Computed values

With GGA-PBEsol, we obtain for the (0 0 1) face of SrTeO₄ (#15) (8.2 Å film) a surface energy σ of 0.88 J m⁻².

Calculations on the (0001) face of TaIr₃ (#166) (11.1 Å film) with SevenNet-0 (machine-learned potential) yield a surface energy σ of 1.87 J m⁻².

With GGA-PBEsol, we obtain for the (1 1 0) face of MoIr₃Al₂ (#123) (10.2 Å film) a surface energy σ of 2.77 J m⁻².

Calculations on the (1 1 0) face of Ag₃Cu (#123) (8.0 Å film) with WC yield a surface energy σ of 1.38 J m⁻².

With r2SCAN meta-GGA, we obtain for the (1 0 0) face of CaNi₄Sb₂ (#136) (11.3 Å film) a surface energy σ of 0.91 J m⁻².

Calculations on the (1 1 0) face of Ti₃Ta₂Ru₄Co (#99) (6.4 Å film) with GGA-PBEsol yield a surface energy σ of 2.52 J m⁻².

Calculations on the (112̄0) face of SnC (#166) (3.5 Å film) with r2SCAN meta-GGA yield a surface energy σ of 0.59 J m⁻².

With r2SCAN meta-GGA, we obtain for the (112̄0) face of Co₂NiAl₃ (#156) (5.4 Å film) a surface energy σ of 1.66 J m⁻².

With DFT-LDA, we obtain for the (112̄0) face of ZnAl₄As₄Se (#160) (8.0 Å film) (remark: doubtful: it includes the strain energy of another functional's geometry) a surface energy σ of 0.81 J m⁻².

With DFT-LDA, we obtain for the (1 1 0) face of Ag₉Cu (#123) (8.1 Å film) (remark: doubtful: it includes the strain energy of another functional's geometry) a surface energy σ of 1.30 J m⁻².

With N12, we obtain for the (001) surface of KGeTe3 (P-1) (6.5 Å film) (remark: doubtful: it includes the strain energy of another functional's geometry) a surface energy σ of 0.18 J m⁻².

Calculations on the (1 1 0) face of WMo₂Co₂ (#107) (8.8 Å film) with PET-OMat-S (machine-learned potential) yield a surface energy σ of 2.52 J m⁻².

Calculations on the (10-11) surface of ZrTi6Sb6 (P6/mmm) (4.3 Å film) with HSE06 hybrid DFT (remark: doubtful: it includes the strain energy of another functional's geometry) yield a surface energy σ of 1.13 J m⁻².

With GGA-PBEsol, we obtain for the (0 1 0) face of Cs₂Li₃At₅ (#12) (7.2 Å film) a surface energy σ of 0.15 J m⁻².

With HSE06 hybrid DFT, we obtain for the (112̄0) face of InGa₃N₂Sb₂ (#160) (9.5 Å film) (remark: doubtful: it includes the strain energy of another functional's geometry) a surface energy σ of -0.17 J m⁻².

With GGA-PBEsol, we obtain for the (101) surface of VRu3Ge2 (P4/mmm) (11.3 Å film) a surface energy σ of 2.26 J m⁻².

With rev-vdW-DF2, we obtain for the (112̄0) face of In₃GaAs₄ (#156) (8.4 Å film) (remark: doubtful: it includes the strain energy of another functional's geometry) a surface energy σ of 0.50 J m⁻².

With WC, we obtain for the (0 0 1) face of Ba₂Si (#62) (14.9 Å film) (remark: doubtful: it includes the strain energy of another functional's geometry) a surface energy σ of 0.45 J m⁻².

Calculations on the (100) surface of Hf2Zr2CN (Cmmm) (15.1 Å film) with GGA-PBEsol yield a surface energy σ of 2.23 J m⁻².

With DFT-LDA, we obtain for the (101̄1) face of ilmenite-type ZnGeO₃ (#148) (16.5 Å film) (remark: doubtful: it includes the strain energy of another functional's geometry) a surface energy σ of 1.91 J m⁻².

Calculations on the (112̄0) face of KGdS₂ (#166) (6.1 Å film) with GGA-PBEsol yield a surface energy σ of 0.81 J m⁻².

With BEEF-vdW, we obtain for the (1 0 0) face of Zn₂InAl₂ (#139) (5.9 Å film) a surface energy σ of 0.76 J m⁻².

With HSE06 hybrid DFT, we obtain for the (1 0 0) face of MgMnPd₆ (#107) (3.9 Å film) (remark: doubtful: it includes the strain energy of another functional's geometry) a surface energy σ of 1.46 J m⁻².

Calculations on the (101̄0) face of YNi₂Ge (#194) (10.5 Å film) with SOGGA (remark: doubtful: it includes the strain energy of another functional's geometry) yield a surface energy σ of 2.12 J m⁻².